Simulation summary

According to GGA-PBEsol, a neutral vacancy on the S sublattice (next to 2 Bi and 4 Sb) in a sheet of BiSbSTe2 (20-atom cell) has an EA of 4.1 eV. At the GGA-PBEsol level, the (11-20) face of Ca2NCl (R-3m) (7.2 Å film) shows an EA of 1.6 eV. According to PET-MAD-S 1.6 (machine-learned potential), PtPdGeSi (Pmc21) has a lowest zone-center optical phonon frequency (negative if imaginary) of 39.55 1/cm. According to GGA-PBEsol, the (100) face of PtF4 (Fdd2) (13.9 Å film) has an EA of 7.6 eV. According to GGA-PBEsol, a neutral vacancy on the In sublattice in AuInGa (F-43m) (24-atom cell, from the pure elements) has an E_f of 1.3 eV. At the PET-OMat-S (machine-learned potential) level, the (100) face of Ti2GeSi3 (C2) (4.2 Å film) shows a γ_surf of 1.4 J/m². At the r²SCAN level, Si3Sn2C (P321) shows a mean atomic volume of 20 Å³/atom. At the MACE-MPA-0+D3(BJ) (machine-learned potential) level, the (100) surface of Na5Cl3Br2 (C2/m) (4.5 Å film) shows a γ_surf of 0.3 J/m². At the PBE+D3(BJ) level, ZrSSe (P3m1) shows an effective mass of electrons of 0.51 mₑ. According to DFT-LDA, a two-dimensional structure of ZnCd3Se4 (I-42m) (2 layers) has an effective mass of electrons of 0.22 mₑ. According to GGA-PBE, a Sn substitutional on Sc in GaScAl2O6 (R3) (1 in 4) has a net spin magnetization integrated over the cell of 1 μB and a maximum local spin moment of 0.698 μB. According to vdW-DF2, Mn2IrGe (F-43m) has a density of electronic states g(E) within roughly 0.4 eV on either side of the Fermi level of 0.682 states/eV per atom, a degree of spin polarisation around E_F of 85.33 % and a maximum local spin moment of 2.884 μB. According to r²SCAN, the (11-20) face of Rb2PdC2 (P-3m1) (8.0 Å film) has an ionization potential of 2.6 eV. According to GGA-PBE, CdZnO2 (Pm) has a calculated VBM–CBM gap of 0.0 eV. At the DFT-LDA level, Al4As3P (P-43m) shows an orientationally averaged effective hole mass (harmonic average) of 0.246 mₑ. At the PET-MAD-S 1.6 (machine-learned potential) level, Na4MoWO8 (F-43m) shows a G_VRH of 31.52 GPa, a Hill Young's modulus E_H of 80.14 GPa, a maximum zone-centre phonon frequency ω_max of the modelled cell of 918.0 1/cm, a polycrystalline Poisson's ratio ν (Hill average) of 0.271, a longitudinal wave speed c_L in a polycrystal of 4.744 km/s and a transverse acoustic velocity v_T in polycrystalline form of 2.658 km/s.